Calculated properties

Pnma Pt2Ge3(100) on P6/mmm BaAg5(11-21); r2SCAN+rVV10; ideal work of separation (W_sep): 1.96 J/m²; d_min (film–substrate): 2.57 angstrom; work function difference (Pt2Ge3 minus BaAg5): 1.38 eV